* Sn2HfS6, 2D slab: LDA IP 6.80 eV
* Mn2Mg2S3Se (space group #160): PET-OMat-S (machine-learned potential) (remark: not the ground state) heat of formation -0.95 eV/atom